Calculated properties

Task: estimate the DFT-r2SCAN result for orthorhombic BiAuO2 (bismuth gold oxide) [Cmcm, orthorhombic].
Answer: electronic dielectric constant 6.73, lowest Γ-point optical vibrational wavenumber -84 cm^-1 and highest zone-centre vibrational frequency including the LO shift 666 cm^-1

Task: estimate the r2SCAN+rVV10 result for cubic N8Te6 [Fm-3m, cubic] (without spin polarization).
Answer: E_f 1.04 eV atom⁻¹

Q: What does r2SCAN, against HSE06's band edges give for N on the S site in rock-salt magnesium sulfide [Fm-3m, cubic]?
A: The position of the defect's donor level below E_CBM is 3.04 eV, the acceptor ionisation energy (EA − EV) is 0.76 eV, the deepest defect transition level, from the nearer of the VBM and CBM is 0.76 eV, the defect PL peak position is 1.99 eV and the classical barrier for nonradiative carrier capture is 0.94 eV.

Q: What does r2SCAN+rVV10 give for the (211) surface of Pd5Se8 [F-43m]?
A: The E_surf is 0.63 J/m2.

Task: estimate the DFT-HSE06 result for monoclinic In3AlN4 (indium aluminum nitride) [Cm, monoclinic].
Answer: calculated smallest direct gap 1.47 eV, crystallographic density Dx 6.31 g/cm^3 and E_hull (compound itself excluded from the hull) 126 meV per atom

Task: estimate the DFT-r2SCAN result for lead-tin yellow type I (Pb2SnO4) [P4_2/mbc, tetragonal].
Answer: crystallographic density Dx 8.04 g/cm^3, E_hull (compound itself excluded from the hull) -25 meV per atom and cohesive energy per atom 4.40 eV atom⁻¹

Q: What does DFT-HSE06 give for orthorhombic C2N2 (cyanogen) [Pbca, orthorhombic]?
A: The calculated smallest direct gap is 5.91 eV.

Task: estimate the DFT-r2SCAN result for the (111) facet of cubic ZrTaCo4 intermetallic [F-43m, cubic].
Answer: E_surf 2.55 J/m2

Task: estimate the DFT-r2SCAN result for orthorhombic TaNbMo intermetallic [Fmm2, orthorhombic].
Answer: calculated band gap Eg 0.00 eV

Q: What does r2SCAN, against HSE06's band edges give for interstitial Na in tetragonal HfZrO4 (HZO) [P-4m2, tetragonal]?
A: The position of the defect's donor level below E_CBM is 0.75 eV and the acceptor ionisation energy (EA − EV) is 5.22 eV.

Task: estimate the r2SCAN+rVV10 result for cubic CaHg3Te4 (calcium mercury telluride) [P-43m, cubic].
Answer: crystallographic density Dx 6.47 g/cm^3, E_hull (compound itself excluded from the hull) 127 meV per atom and cohesive energy per atom 2.28 eV atom⁻¹

Task: estimate the DFT-r2SCAN result for the (111) facet of cubic Zr6In2N (zirconium indium nitride) [Fm-3m, cubic].
Answer: E_surf 1.54 J/m2

Q: What does r2SCAN0 give for triclinic Y16PdAl15O48 (yttrium palladium aluminum oxide) [P-1, triclinic] (remark: the magnetic order is undecided)?
A: The maximum local magnetic moment is 0.60 μB and the volume magnetization μ0M is 0.01 T.

Task: estimate the r2SCAN+rVV10 result for TaS [P63/mmc].
Answer: average volume per atom 15.2 Å³/atom

Q: What does DFT-r2SCAN give for Zn2GeS4 [I-4]?
A: The E_f is -0.71 eV atom⁻¹.

Task: estimate the DFT-r2SCAN result for Hf8Zr7TcO32 [P1].
Answer: crystallographic density Dx 8.21 g/cm^3, E_hull (compound itself excluded from the hull) 37 meV per atom and cohesive energy per atom 7.52 eV atom⁻¹

Q: What does r2SCAN+rVV10 give for Ho2Ni2In [Cmmm]?
A: The crystallographic density Dx is 9.58 g/cm^3, the E_hull (compound itself excluded from the hull) is -25 meV per atom and the electronic density of states at the Fermi level N(EF) is 0.50 per eV per atom.

Task: estimate the DFT-r2SCAN result for Mg2Si2AsP3 [C2].
Answer: r2SCAN-calculated ε_inf 7.97

Task: estimate the TASK result for monoclinic Tb(SO3)F [P2_1/m, monoclinic] (remark: 4f levels left out).
Answer: calculated band gap Eg 6.00 eV

Task: estimate the DFT-r2SCAN result for the (130) facet of orthorhombic TbNb2N4 (terbium niobium nitride) [Cmcm, orthorhombic].
Answer: E_surf 1.28 J/m2

Task: estimate the DFT-r2SCAN result for monoclinic Gd2HfN3 (gadolinium hafnium nitride) [C2/m, monoclinic].
Answer: maximum local magnetic moment 6.91 μB, volume magnetization μ0M 0.00 T, Fermi-level spin polarization magnitude 0.00 % and energy change from FM to the most stable non-FM ordering -8 meV per magnetic atom

Task: estimate the r2SCAN+U (on a learned potential's structures, which DFT didn't relax again where its forces were small, with any size correction from that potential's own relaxations) result for triclinic CuTiO3 (copper titanate) [P-1, triclinic] (remark: here with no correction for the supercell's size).
Answer: oxygen vacancy migration energy for three-dimensional diffusion 1.32 eV

Q: What does DFT-r2SCAN give for cubic Sr24MnHf3O32 (strontium manganese hafnium oxide) [Pm-3m, cubic]?
A: The calculated band gap Eg is 2.87 eV.

Task: estimate the r2SCAN+U result for rhombohedral NiO2 (nickel dioxide) [R-3m, rhombohedral].
Answer: average volume per atom 10.3 Å³/atom